First-principles data

Compound & System & Theory & Remark & Enthalpy change for the reaction at 298 K [kJ/mol] \\
\hline
the gas-phase reaction Al(N(CH3)2)2(dmap) → Al(CH3N(CH2)CH2CH(CH3)O)(N(CH3)2) + HN(CH3)2 & dmap: 1-dimethylamino-2-propoxide & ωB97M(2)//PBE0-D3(BJ) & not checked against measurements & 190.6 \\